First-principles data

initially bare W(110), after adsorbing 1.2 S per nm², 0.85 nm² cell / r²SCAN+rVV10 (remark: from a provisional projection) / mean S-W ICOHP (added S bonded to 4 W): -2.66 eV / mean S-W bond order ICOBI (added S bonded to 4 W): 0.43